Computed values

At the PBE0-D3(BJ)//ωB97X-D3(BJ) level, the vapor-phase ligand metathesis of IrF6 with SiH2I2 giving IrF5I and SiH2FI (remark: not checked against measurements; one step's saddle wasn't found in DFT; strong spin-orbit coupling is left out) shows a transition-state enthalpy at 298 K (relative to the separated reactants, quartet path, step 2 of 2) of -21.5 kJ/mol.

At the PBE0-D3(BJ)//ωB97X-D3(BJ) level, the gas-phase reaction Si(CH3)3(N(CH3)2) + Si(NH2)4 → Si(CH3)3(NH2) + Si(NH2)3(N(CH3)2) (second reactant: a molecular model of an amino group; surface modeled: silicon nitride) (remark: not checked against measurements) shows a relative enthalpy ΔH of the singlet TS in step 1 of 2 at 298 K (separated reactants as zero) of 108.9 kJ/mol.

At the ωB97M-V//ωB97X-D3(BJ) level, the gas-phase oxidative addition of N2H4 to MoCl4 to form Mo(NH2)2Cl4 (remark: this method missed its lab check on activation energies; DFT didn't confirm the whole path; spin-contaminated) shows a relative enthalpy ΔH of the singlet TS in step 1 of 2 at 298 K (separated reactants as zero) of -39.8 kJ/mol.

At the CCSD(T)//ωB97X-D3(BJ) level, the vapor-phase ligand metathesis of InF3 with BH3 giving InHF2 and BH2F (remark: not checked against measurements; its basis overbinds saddles with such heavy atoms, so the barrier is probably too low) shows a relative enthalpy ΔH of the singlet TS in step 2 of 2 at 298 K (separated reactants as zero) of -126.7 kJ/mol.

At the ωB97M-V//ωB97X-D3(BJ) level, the gas-phase ligand exchange MoF6 + Al(CH3)2Cl → MoClF5 + Al(CH3)2F (remark: not checked against measurements) shows a relative enthalpy ΔH of the singlet TS in step 1 of 2 at 298 K (separated reactants as zero) of -8.5 kJ/mol.

At the CCSD(T)//ωB97X-D3(BJ) level, the silyl-transfer reaction PtCl2(CO)2 + Si2H6 → Pt(SiH3)Cl(CO)2 + SiH3Cl in the gas phase (remark: not checked against measurements; a far lower saddle may exist; its basis overbinds saddles with such heavy atoms, so the barrier is probably too low) shows a relative enthalpy ΔH of the singlet TS in step 1 of 2 at 298 K (separated reactants as zero) of 114.9 kJ/mol.

At the ωB97M-V//ωB97X-D3(BJ) level, the gas-phase oxidative addition of CH3CH2I to Ru(CO)3 to form Ru(C2H5)I(CO)3 (remark: this method missed its lab check on activation energies; a lower saddle may exist; part of the path wasn't followed, so the barrier may be higher; backside and radical paths weren't searched) shows an enthalpy of the singlet transition state relative to the separated reactants at 298 K of -69.7 kJ/mol.

According to r²SCAN-D4//ωB97X-D3(BJ), the gas-phase oxidative addition of H2 to Ru(CO)3 to form RuH2(CO)3 (remark: the same calculation in ωB97M-V missed its lab check on activation energies) has a relative enthalpy ΔH of the singlet TS in step 2 of 2 at 298 K (separated reactants as zero) of -71.2 kJ/mol.

According to PW6B95-D3(BJ)//ωB97X-D3(BJ), the vapor-phase ligand metathesis of NbBr5 with Al(CH3)3 giving Nb(CH3)Br4 and Al(CH3)2Br (remark: not checked against measurements; one step's saddle wasn't found in DFT) has a relative enthalpy ΔH of the singlet TS in step 2 of 2 at 298 K (separated reactants as zero) of -63.8 kJ/mol.

According to r²SCAN-D4//ωB97X-D3(BJ), the addition reaction MoO2I2 + HCHO → Mo(HCOO)(OH)I2 in the gas phase (remark: not checked against measurements) has a relative enthalpy ΔH of the singlet TS in step 1 of 2 at 298 K (separated reactants as zero) of 58.3 kJ/mol.

According to ωB97M-V//ωB97X-D3(BJ), the Rh(CH2CHCH2)3 + SiH3N(CH3)2 → Rh(CH2CHCH2)2(N(CH3)2) + SiH3CH2CHCH2 ligand-transfer reaction in the gas phase (remark: not checked against measurements) has a relative enthalpy ΔH of the singlet TS in step 1 of 2 at 298 K (separated reactants as zero) of 119.1 kJ/mol.

According to PBE0-D3(BJ)//ωB97X-D3(BJ), the gas-phase protolysis Ru(EtCp)(dmpd) + HI → Ru(EtCp)I + Hdmpd (Hdmpd: 2,4-dimethyl-1,3-pentadiene, dmpd: 2,4-dimethylpentadienyl) (remark: the same calculation in ωB97M-V missed its lab check on activation energies; a far lower saddle may exist) has a relative enthalpy ΔH of the singlet TS in step 2 of 2 at 298 K (separated reactants as zero) of 6.7 kJ/mol.